Calculated properties

Crystal & Symmetry & Case & Method & Remark & Result \\
\hline
antipolar orthorhombic (Pbca) ZrO2 doped with 3.12 cat.% Be, charge-compensated by oxygen vacancies on 1.56% of the O sites & - & coherent with the (001) plane of the polar phase at +2% biaxial strain, in its own most stable orientation, one SQS supercell (Zr31BeO63) & DFT-r2SCAN & not checked against measurements & shortest edge of the pseudocubic cell 4.956 Å; middle edge of the pseudocubic cell 5.191 Å; longest edge of the pseudocubic cell 5.391 Å \\
amorphous Ga2O3 & - & Ga atom (bonded to 5 O; to 4 O without the defect; 2.50 Å from the defect) at an O vacancy (charge +2; the missing O was bonded to 3 Ga; nearest metals Ga at 2.2 Å, Ga at 2.5 Å, Ga at 2.5 Å, Ga at 3.0 Å and Ga at 3.6 Å) & DFT-r2SCAN & such values missed their lab check; a learned potential made the glass & quadrupole coupling C_Q of ⁷¹Ga -25.0 MHz; field-gradient asymmetry η 0.75 \\
the reaction 1/2 [Cu(Me-amd)]2(g) + 5/2 H2O2(g) → Cu(s) + CH3NC(CH3)NCO(g) + 4 H2O(g) & - & Me-amd: N,N'-dimethylacetamidinate & CCSD(T) with measured sublimation enthalpies & - & reaction enthalpy at 298 K -7.44 eV \\
β-Si3N4 & - & V_N-O_N complex, first N site 3-coordinate by Si, mean 1.73 Å, second N site 3-coordinate by Si, mean 1.74 Å, spin-only moments 0 μB (charge -2) and 1 μB (charge -3) & HISS & this method missed its lab check & transition level above valence band (-2/-3) 5.71 eV; transition level below conduction band (-2/-3) 0.91 eV \\
aqueous-phase [Bi(C2H5O7P2)(H2O)4] & - & roughly pentagonal bipyramidal, singlet, ligand bound by 1 alcohol O and 2 phosphoryl O, protonated at phosphoryl O ×2; ligand, in any protonation state: 1-hydroxyethane-1,1-diphosphonate & ωB97M-V/SMD//B3LYP-D4 with 12 explicit outer waters & - & total intrinsic atomic orbital charge on the outer waters 0.00 e \\
Zn adsorbed on free-standing single-layer 2H-MoS2 & - & - & r2SCAN+rVV10 with spin–orbit coupling & such values missed their lab check & transition level above valence band (+1/0) 0.31 eV; transition level below conduction band (+1/0) 1.42 eV; transition level relative to the vacuum level (+1/0) -5.81 eV \\
bilayer of GaSe-type Ga2SSe (Se-Ga-Ga-S from the bottom) on SnS2 sliding from AbC AccA to AbC BaaB stacking & - & anion positions in capital letters, lowest plane first, strained to remove the lattice mismatch & optB86b-vdW & not checked against measurements & lattice constant 3.677 Å; change in the electrostatic potential step (vacuum above minus below) -83.4 mV; switchable 2D polarization (half the magnitude of the change in the vertical dipole per area) 0.369 pC/m \\
C on O's site with added H near the interface of amorphous Al2O3 on bixbyite In2O3(001) & - & 0.4 Å into the amorphous Al2O3 from interface 1 & HISS & one site in one model; shallow levels aren't counted; the passivant doesn't stay bonded at the defect; a nearby site is lower; a lower state of another sort isn't counted; includes a wider rearrangement of the stack; its depth differs with its charge & stable charge with the Fermi level at the VBM of bixbyite In2O3 7 e; stable charge with the Fermi level at the CBM of bixbyite In2O3 -1 e \\
breaking of the Ge-O bond in a cluster model of GeO2, GeCl(OH)2-OGeH3, on reaction with H3PO4 in the aqueous phase & - & associative attack at 1 molar etchant, with 3 more water molecules included explicitly & r2SCAN-D4/SMD//B3LYP-D4 & this method missed its lab check & log10 of the Eyring rate per bond in s⁻¹ (25 °C, 1 mol/L of etchant) 8.0 \\
amorphous In-Zn-O with In:Zn = 1:5 & - & O atom (neighbours Zn at 2.01 Å (which has 4 O), Zn at 2.02 Å (4 O), In at 2.07 Å (4 O), Zn at 2.13 Å (5 O); 2.55 Å from the defect) at an O vacancy (charge 0; the missing O was bonded to 3 In and 2 Zn; nearest metals In at 1.5 Å, Zn at 2.2 Å, Zn at 2.3 Å, In at 2.6 Å and In at 2.6 Å), broadening of 1 eV, energy axis shifted so the ZnO peak matches experiment & r2SCAN with half a core hole & not checked against measurements; a learned potential made the glass & peak cross-section of the O K-edge absorption (the only peak) 1.20 Mb \\
H-terminated Ge(110) (one H per surface Ge atom) & - & etch step (*Ge)(*GeH)2GeH + N2O(g) → (*Ge)(*GeH)GeH-O-*GeH + N2(g) (N2O inserting O into the Ge-Ge chain bond), lateral cell size: 1.36 nm² & RPBE//r2SCAN+rVV10 & not checked against measurements & adsorption energy before reaction (negative if bound) 0.06 eV; reaction energy (from the separated reactants to the separated products) -1.83 eV \\
perovskite-phase BaZrO3 with Zr and O vacancies (1 and 2, respectively, per 8 formula units) & - & stress-free Pm cell, most stable ordering found, pseudocubic frame with a ≤ b ≤ c, single-domain state at 0 K, strain held fixed & DFT-PBEsol & the same calculation in r2SCAN+rVV10 missed its lab check; the cell is polar, so this may be a frozen ferroelectric's response; its symmetry isn't settled & lowest principal static permittivity 42.5; middle principal static permittivity 49.7; highest principal static permittivity 96.5 \\
amorphous InGaZnO_x (In/Ga/Zn molar ratio 2/1/3) & - & O atom (bonded to 1 Ga and 3 Zn; 2.77 Å from the defect) at interstitial H (charge -1; as H on metal; nearest metals In at 1.8 Å, Ga at 1.9 Å, Zn at 2.5 Å, Zn at 3.2 Å and In at 3.3 Å) & LAK on r2SCAN geometries & such values missed their lab check; a learned potential made the glass; usually not the lowest form at this charge; includes a lasting rearrangement of the glass & quadrupole coupling C_Q of ¹⁷O 2.55 MHz \\
HfZrO4 (hafnium zirconium oxide) & Pc, no. 7 & H_i-Y_Hf complex, polar orthorhombic phase, Hf and Zr in alternate (001) planes, charge -1, spin 1/2, about C1 symmetry, nucleus: Y with 7 O at 2.16 to 2.38 Å and 1 H at 2.41 Å, part of the defect, 3.39 Å from the atom with the most spin & PBEsol on HSE06 geometries & hardly checked against measurements for such a metal; this charge is never the stable one; the isotropic part lacks core polarization & isotropic ⁸⁹Y hyperfine coupling a 0.80 MHz; axial ⁸⁹Y hyperfine coupling b (A∥ = a + 2b) -0.60 MHz \\
regular Ga-O bond near the interface of amorphous SiO2 on β-Ga2O3(-201) & - & 0.0 Å into the β-Ga2O3 from interface 1, total charge 0, reaction: Ga-O + H2O → Ga-OH + H-O & r2SCAN+rVV10 + transition-state theory with a kT/h prefactor & one path at one site in one model; the bonds that change differ from those named; not checked against measurements & log10 of the zero-point-corrected forward rate per second (at 125 °C) 7.9; log10 of the zero-point-corrected forward rate per second (at 400 °C) 10.2; log10 of the zero-point-corrected reverse rate per second (at 125 °C) 2.7; log10 of the zero-point-corrected reverse rate per second (at 400 °C) 7.1 \\
the reaction SiI3N(CH3)2* → N(CH3)2* + SiI3* on Sc/Si-terminated ScSi(010) (axes c < a < b) & - & - & harmonic transition-state theory on RPBE//rev-vdW-DF2 & it probably has a faster way to split; only an estimate, as no saddle converged; a reactant or product has no intact minimum & log10 of the backward rate constant in s⁻¹ (300 °C, per site at unit coverages) -8.4 \\